Cl10PbSr4 (space group I4/m, tetragonal)
functional: r2SCAN+rVV10
E_hull: 13 meV atom⁻¹
cohesive energy: 4.23 eV atom⁻¹
crystal density: 3.61 g/cm^3
E_form (SOC): -2.603 eV atom⁻¹

Rb3GeSe3 (space group C2/m)
functional: r2SCAN+rVV10 shifted to the HSE06 gap
n (E ∥ b, λ = 589 nm): 2.21
refractive index for 589 nm light polarised at an angle of 7° to the a-axis: 2.21
refractive index (589 nm, nearly ⊥ ab plane): 2.23

As3GeLa2Pt4 (space group P-4m2, tetragonal)
functional: r²SCAN
formation energy: -1.02 eV atom⁻¹

La6C2NF3 (space group C2/m)
functional: r²SCAN
L* value: 51
a* value: 1
b*: 1
CIELAB chroma C*: 1

AlAu4La (space group Cmmm, orthorhombic)
functional: r²SCAN
nearest-neighbour bond length d(Au–Al): 2.68 angstrom
nearest-neighbour bond length d(La–Au): 3.16 angstrom

KNpO8S2 (space group P-1, triclinic)
functional: r2SCAN+U
magnetization M: 0.33 Bohr magnetons per atom

MnSn2 (space group Fddd, orthorhombic)
functional: r²SCAN
avg. Bader vol. (Mn): 13.9 Å3
avg. Bader vol. (Sn): 24.4 Å3

Hf3In2PdPt2Zn (space group Amm2, orthorhombic)
functional: r²SCAN
remark: metallic, and in good metals electrons carry most of the heat
K/G: 2.17
speed of longitudinal sound waves: 4.31 km/s
transverse elastic wave velocity vt: 2.30 km/s
average sound velocity: 2.57 km/s
characteristic Debye temperature Θ: 290 K
minimum phonon thermal conductivity: 0.71 W m⁻¹ K⁻¹

Al2NiPt3 (space group Cmmm, orthorhombic)
functional: r²SCAN
per-atom electron population of the occupied Ni(3d) states: 8.9
occupied Ni 3d band centre relative to EF: -1.41 eV
per-atom electron population of the occupied Pt(5d) states: 9.0
occupied Pt 5d band centre relative to EF: -4.15 eV
per-atom electron population of the occupied Al(3p) states: 2.2
occupied Al 3p band centre relative to EF: -5.07 eV

Cs3Mg2PuBr9 (space group P-3m1)
functional: r2SCAN+U
spin splitting between the valence band edges: 3.83 eV
opposite-spin CBM relative to the overall CBM: 0.19 eV

Ru5Al6Ge (space group Immm)
functional: r²SCAN
volume-normalised absorption cross-section of a small spherical particle in water over 400–700 nm: 16 μm²/μm³
volume-normalised absorption cross-section of a small spherical particle in water over 700–1350 nm: 4.8 μm²/μm³

Ca2IrRhSn4 (space group Amm2, orthorhombic)
functional: r²SCAN
per-atom electron population of the occupied Sn(5p) states: 2.9
occupied Sn 5p band centre relative to EF: -3.19 eV

C9H14Br2N4 (space group P21/m, monoclinic)
functional: HSE
calculated band gap Eg: 4.32 eV

CuGaNiSc (space group F-43m, cubic)
functional: r²SCAN
average QTAIM charge of Sc: 1.51 e
average QTAIM charge of Ni: -0.78 e
average QTAIM charge of Cu: -0.53 e
average QTAIM charge of Ga: -0.20 e

AlCuNd (space group P-62m, hexagonal)
functional: r²SCAN
mean interband ε″ (800–2500 nm): 37

Sb2Sc6W (space group P-62m, hexagonal)
functional: r²SCAN
shear modulus: 47.7 GPa
modulus of elasticity: 119 GPa
lateral contraction ratio ν: 0.24
crystal density: 5.61 g/cm^3
bulk modulus B: 76.7 GPa
Ranganathan–Ostoja-Starzewski anisotropy index: 0.19